Relaxed structures from a DFT study of Si on Hf's site next to interstitial Cu in HfO2 (P21/c)

They can include metastable forms, forms that only their symmetry keeps from distorting, and reference structures, such as a clean host or a free molecule. Many lattices were held, and may come from another functional. Learned potentials proposed many of the starting structures, and made any amorphous part.

A supercell with the defect (1 Cu, 31 Hf, 64 O and 1 Si atoms, charge +2, net moment 1 μB), relaxed in r2SCAN:
97
Lattice="1.7293 0 -10.4475 9.3624 0 5.2101 -5.1136 -10.3633 0.0068" pbc="T T T"
O -1.318 -8.694 -9.669
Hf 0.392 -2.402 -9.385
Hf -2.573 -10.132 -8.956
O -0.816 -6.122 -8.62
O 4.299 -0.927 -8.625
O 0.868 -4.014 -8.173
O 1.009 -9.065 -7.926
O 1.523 -1.351 -7.859
Cu 3.466 -2.461 -7.821
O 1.548 -6.545 -7.737
O -1.769 -9.524 -7.034
Hf 0.02 -5.369 -6.777
O 3.078 -4.045 -6.817
Hf 5.068 -5.376 -6.711
Hf 5.085 -0.152 -6.742
Hf 2.189 -7.98 -6.301
Hf 7.295 -2.804 -6.326
O -1.198 -6.906 -6.033
O 3.852 -6.813 -5.993
O 3.698 -1.802 -5.989
Si 2.294 -2.854 -5.63
O 0.862 -3.842 -5.402
O 0.621 -9.089 -5.334
O 5.698 -9.085 -5.35
O 5.673 -3.902 -5.333
O 1.314 -1.447 -5.156
O 6.142 -1.234 -5.16
O 1.091 -6.406 -5.102
O 6.204 -6.423 -5.126
O -2.17 -8.642 -4.414
O 2.929 -8.614 -4.415
O 7.974 -3.437 -4.438
O 2.957 -3.419 -4.218
Hf -0.467 -7.553 -4.147
Hf 4.653 -7.538 -4.128
Hf -0.451 -2.378 -4.137
Hf 4.763 -2.375 -4.056
Hf -3.321 -10.158 -3.705
Hf 1.777 -10.127 -3.69
Hf 6.884 -4.989 -3.688
Hf 1.745 -5.044 -3.627
O 8.561 -0.89 -3.451
O -1.642 -6.061 -3.402
O 3.48 -6.044 -3.372
O 3.54 -0.853 -3.44
O 0.198 -3.863 -2.767
O 0.202 -9.031 -2.714
O 5.294 -9.02 -2.738
O 5.326 -3.85 -2.686
O 0.684 -6.527 -2.489
O 5.784 -6.52 -2.488
O 0.696 -1.341 -2.55
O 5.84 -1.342 -2.502
O -2.606 -9.507 -1.821
O 2.535 -9.507 -1.808
O 7.646 -4.322 -1.803
O 2.481 -4.352 -1.705
Hf 9.395 -0.279 -1.593
Hf -0.902 -5.409 -1.525
Hf 4.229 -5.412 -1.491
Hf 4.24 -0.202 -1.544
Hf 1.347 -8.019 -1.083
Hf 6.445 -7.996 -1.081
Hf 1.331 -2.776 -1.12
Hf 6.5 -2.817 -1.092
O -2.087 -6.911 -0.805
O 3.046 -6.911 -0.768
O 3.085 -1.739 -0.806
O 8.223 -1.735 -0.8
O -0.196 -3.91 -0.181
O 4.891 -9.217 -0.107
O -0.238 -9.117 -0.099
O 4.902 -3.925 -0.093
O 0.257 -1.241 0.039
O 5.346 -6.463 0.139
O 0.207 -6.438 0.105
O 5.419 -1.249 0.088
O 2.052 -8.612 0.832
O 7.222 -3.485 0.8
O 2.03 -3.385 0.937
Hf 3.928 -2.383 1.024
Hf -1.358 -7.587 1.08
Hf 3.753 -7.527 1.125
Hf 0.903 -10.137 1.532
Hf 0.758 -5 1.49
Hf 6.014 -4.984 1.541
O 7.743 -0.862 1.778
O 2.548 -5.976 1.883
O 4.451 -9.019 2.489
O 4.421 -3.837 2.505
O 4.873 -6.487 2.749
O 4.905 -1.323 2.69
O 1.636 -9.472 3.416
O 6.738 -4.318 3.417
Hf 8.471 -0.214 3.667
Hf 5.566 -8 4.116
O 7.278 -1.721 4.376

A supercell with the defect (1 Cu, 31 Hf, 64 O and 1 Si atoms, charge +2, net moment 1 μB), relaxed in HSE06:
97
Lattice="1.7293 0 -10.4475 9.3624 0 5.2101 -5.1136 -10.3633 0.0068" pbc="T T T"
O -1.306 -8.707 -9.69
Hf 0.387 -2.401 -9.388
Hf -2.568 -10.13 -8.959
O -0.824 -6.137 -8.603
O 4.295 -0.94 -8.61
O 0.872 -4.019 -8.184
O 1.019 -9.068 -7.933
O 1.513 -1.339 -7.868
Cu 3.457 -2.464 -7.815
O 1.54 -6.545 -7.732
O -1.756 -9.508 -7.055
Hf 0.019 -5.37 -6.779
O 3.071 -4.037 -6.816
Hf 5.064 -5.377 -6.705
Hf 5.088 -0.146 -6.749
Hf 2.196 -7.979 -6.299
Hf 7.296 -2.803 -6.328
O -1.208 -6.89 -6.015
O 3.847 -6.803 -5.976
O 3.69 -1.803 -5.984
Si 2.296 -2.864 -5.622
O 5.711 -9.083 -5.356
O 0.869 -3.85 -5.398
O 0.631 -9.085 -5.342
O 5.681 -3.898 -5.339
O 6.13 -1.232 -5.16
O 1.082 -6.408 -5.095
O 6.193 -6.421 -5.116
O 1.31 -1.464 -5.147
O 7.984 -3.454 -4.459
O -2.158 -8.659 -4.433
O 2.94 -8.629 -4.431
O 2.965 -3.434 -4.221
Hf -0.472 -7.551 -4.149
Hf 4.65 -7.537 -4.126
Hf -0.451 -2.38 -4.135
Hf 4.758 -2.374 -4.06
Hf -3.316 -10.159 -3.707
Hf 1.78 -10.126 -3.691
Hf 6.89 -4.988 -3.686
Hf 1.745 -5.047 -3.62
O -1.654 -6.077 -3.386
O 3.469 -6.063 -3.352
O 3.532 -0.865 -3.425
O 8.544 -0.91 -3.436
O 0.205 -3.864 -2.769
O 0.213 -9.033 -2.721
O 5.304 -9.021 -2.748
O 5.338 -3.85 -2.693
O 0.673 -6.524 -2.482
O 5.774 -6.518 -2.48
O 0.688 -1.34 -2.544
O 5.83 -1.34 -2.5
O -2.596 -9.491 -1.839
O 2.545 -9.492 -1.826
O 7.657 -4.307 -1.82
O 2.487 -4.342 -1.713
Hf 9.391 -0.279 -1.6
Hf -0.909 -5.409 -1.525
Hf 4.225 -5.413 -1.49
Hf 4.237 -0.2 -1.548
Hf 1.352 -8.02 -1.084
Hf 6.45 -7.998 -1.081
Hf 1.333 -2.776 -1.116
Hf 6.508 -2.816 -1.094
O -2.099 -6.894 -0.788
O 3.036 -6.896 -0.75
O 3.078 -1.727 -0.794
O 8.22 -1.722 -0.786
O -0.188 -3.912 -0.187
O 4.909 -9.226 -0.118
O -0.226 -9.114 -0.107
O 4.911 -3.92 -0.098
O 0.247 -1.243 0.04
O 5.334 -6.463 0.149
O 0.195 -6.438 0.111
O 5.413 -1.25 0.091
O 2.062 -8.623 0.817
O 7.232 -3.499 0.783
O 2.028 -3.389 0.941
Hf 3.929 -2.38 1.017
Hf -1.364 -7.587 1.078
Hf 3.746 -7.52 1.131
Hf 0.909 -10.136 1.53
Hf 0.756 -5.004 1.489
Hf 6.017 -4.981 1.541
O 7.736 -0.876 1.793
O 2.538 -5.985 1.901
O 4.461 -9.018 2.481
O 4.424 -3.833 2.5
O 4.898 -1.32 2.69
O 4.86 -6.483 2.759
O 1.645 -9.458 3.398
O 6.745 -4.303 3.4
Hf 8.467 -0.214 3.665
Hf 5.57 -8.001 4.115
O 7.268 -1.706 4.391

A supercell with the defect (1 Cu, 31 Hf, 64 O and 1 Si atoms, charge +2, net moment 1 μB), relaxed in PBEsol:
97
Lattice="1.7293 0 -10.4475 9.3624 0 5.2101 -5.1136 -10.3633 0.0068" pbc="T T T"
O -1.318 -8.693 -9.668
Hf 0.395 -2.401 -9.383
Hf -2.577 -10.13 -8.955
O -0.82 -6.122 -8.62
O 4.302 -0.919 -8.635
O 0.862 -4.016 -8.17
O 1.009 -9.064 -7.923
O 1.523 -1.36 -7.85
Cu 3.467 -2.453 -7.832
O 1.547 -6.546 -7.74
O -1.769 -9.527 -7.035
Hf 0.018 -5.376 -6.778
O 3.088 -4.048 -6.832
Hf 5.073 -5.379 -6.71
Hf 5.087 -0.159 -6.742
Hf 2.186 -7.985 -6.301
Hf 7.294 -2.809 -6.325
O -1.2 -6.908 -6.032
O 3.849 -6.81 -5.991
O 3.709 -1.794 -5.992
Si 2.291 -2.847 -5.649
O 0.857 -3.843 -5.406
O 0.621 -9.091 -5.333
O 5.697 -9.086 -5.347
O 5.676 -3.903 -5.329
O 1.306 -1.435 -5.158
O 6.145 -1.234 -5.159
O 1.089 -6.404 -5.106
O 6.203 -6.422 -5.128
O -2.168 -8.642 -4.415
O 2.931 -8.613 -4.417
O 7.975 -3.435 -4.436
O 2.961 -3.419 -4.227
Hf -0.463 -7.549 -4.146
Hf 4.654 -7.532 -4.127
Hf -0.452 -2.372 -4.136
Hf 4.766 -2.373 -4.055
Hf -3.323 -10.152 -3.704
Hf 1.776 -10.123 -3.69
Hf 6.88 -4.983 -3.689
Hf 1.743 -5.036 -3.631
O -1.642 -6.061 -3.401
O 3.477 -6.044 -3.371
O 3.537 -0.856 -3.44
O 8.564 -0.888 -3.448
O 0.197 -3.861 -2.765
O 0.203 -9.031 -2.713
O 5.292 -9.02 -2.735
O 5.325 -3.849 -2.684
O 0.684 -6.527 -2.491
O 5.781 -6.522 -2.49
O 0.693 -1.34 -2.549
O 5.84 -1.342 -2.501
O -2.604 -9.508 -1.821
O 2.537 -9.506 -1.808
O 7.643 -4.325 -1.804
O 2.483 -4.35 -1.711
Hf 9.395 -0.281 -1.588
Hf -0.899 -5.414 -1.524
Hf 4.23 -5.417 -1.49
Hf 4.243 -0.208 -1.543
Hf 1.344 -8.023 -1.084
Hf 6.441 -8.001 -1.081
Hf 1.33 -2.779 -1.123
Hf 6.496 -2.822 -1.091
O -2.089 -6.912 -0.803
O 3.042 -6.908 -0.766
O 3.084 -1.74 -0.805
O 8.218 -1.735 -0.799
O -0.193 -3.911 -0.178
O 4.889 -9.212 -0.104
O -0.238 -9.118 -0.098
O 4.903 -3.927 -0.091
O 0.254 -1.242 0.041
O 5.345 -6.461 0.139
O 0.206 -6.437 0.104
O 5.419 -1.247 0.087
O 2.053 -8.612 0.831
O 7.222 -3.485 0.801
O 2.037 -3.388 0.929
Hf 3.93 -2.382 1.028
Hf -1.357 -7.582 1.08
Hf 3.754 -7.521 1.127
Hf 0.9 -10.132 1.532
Hf 0.757 -4.993 1.493
Hf 6.013 -4.981 1.542
O 7.74 -0.861 1.78
O 2.547 -5.977 1.885
O 4.452 -9.019 2.491
O 4.426 -3.839 2.508
O 4.873 -6.488 2.749
O 4.903 -1.323 2.691
O 1.638 -9.472 3.415
O 6.742 -4.32 3.419
Hf 8.472 -0.218 3.668
Hf 5.564 -8.006 4.118
O 7.277 -1.722 4.378

A supercell with the defect (1 Cu, 31 Hf, 64 O and 1 Si atoms, charge +2, net moment 1 μB), relaxed in RPBE:
97
Lattice="1.7293 0 -10.4475 9.3624 0 5.2101 -5.1136 -10.3633 0.0068" pbc="T T T"
O -1.341 -8.669 -9.635
Hf 0.398 -2.405 -9.381
Hf -2.581 -10.135 -8.947
O -0.797 -6.092 -8.656
O 4.316 -0.904 -8.658
O 0.872 -4.003 -8.155
O 0.993 -9.06 -7.917
Cu 3.471 -2.465 -7.83
O 1.534 -1.375 -7.836
O 1.564 -6.55 -7.749
O -1.792 -9.556 -7.001
Hf 0.025 -5.368 -6.779
O 3.089 -4.07 -6.795
Hf 5.065 -5.371 -6.716
Hf 5.083 -0.16 -6.738
Hf 2.181 -7.983 -6.3
Hf 7.294 -2.804 -6.323
O -1.175 -6.941 -6.067
O 3.865 -6.837 -6.022
O 3.712 -1.796 -5.989
Si 2.288 -2.838 -5.642
O 0.849 -3.83 -5.406
O 0.606 -9.097 -5.323
O 5.678 -9.089 -5.338
O 5.661 -3.906 -5.322
O 1.314 -1.419 -5.167
O 6.162 -1.234 -5.165
O 1.103 -6.397 -5.117
O 6.218 -6.42 -5.137
O -2.195 -8.605 -4.377
O 2.903 -8.576 -4.38
O 7.954 -3.4 -4.399
O 2.935 -3.382 -4.196
Hf -0.461 -7.553 -4.147
Hf 4.656 -7.537 -4.129
Hf -0.453 -2.375 -4.138
Hf 4.767 -2.373 -4.054
Hf -3.325 -10.156 -3.701
Hf 1.777 -10.128 -3.687
Hf 6.878 -4.987 -3.69
Hf 1.745 -5.037 -3.636
O 3.56 -0.819 -3.469
O 8.596 -0.848 -3.485
O -1.616 -6.024 -3.439
O 3.505 -6.003 -3.411
O 0.183 -3.861 -2.763
O 0.188 -9.026 -2.705
O 5.277 -9.018 -2.723
O 5.311 -3.848 -2.676
O 0.707 -1.344 -2.556
O 0.7 -6.533 -2.502
O 5.798 -6.525 -2.499
O 5.858 -1.344 -2.507
O -2.629 -9.541 -1.785
O 2.515 -9.541 -1.773
O 7.625 -4.358 -1.768
O 2.463 -4.382 -1.687
Hf 9.399 -0.278 -1.581
Hf -0.898 -5.41 -1.529
Hf 4.232 -5.413 -1.495
Hf 4.243 -0.202 -1.544
Hf 1.342 -8.02 -1.083
Hf 6.441 -7.993 -1.078
Hf 1.331 -2.781 -1.128
Hf 6.495 -2.82 -1.091
O -2.065 -6.947 -0.84
O 3.068 -6.944 -0.803
O 3.105 -1.769 -0.84
O 8.236 -1.767 -0.831
O -0.208 -3.912 -0.175
O 4.867 -9.208 -0.09
O -0.254 -9.123 -0.089
O 4.892 -3.935 -0.088
O 0.273 -1.241 0.041
O 5.362 -6.458 0.129
O 0.223 -6.438 0.091
O 5.433 -1.244 0.08
O 7.194 -3.448 0.838
O 2.028 -8.579 0.865
O 2.042 -3.395 0.922
Hf 3.935 -2.384 1.02
Hf -1.354 -7.588 1.078
Hf 3.761 -7.533 1.12
Hf 0.899 -10.135 1.535
Hf 0.763 -5.002 1.485
Hf 6.008 -4.987 1.544
O 7.765 -0.826 1.746
O 2.565 -5.959 1.855
O 4.435 -9.017 2.501
O 4.41 -3.833 2.513
O 4.886 -6.491 2.739
O 4.919 -1.325 2.687
O 1.615 -9.504 3.451
O 6.716 -4.356 3.456
Hf 8.474 -0.215 3.67
Hf 5.56 -8 4.12
O 7.303 -1.756 4.344
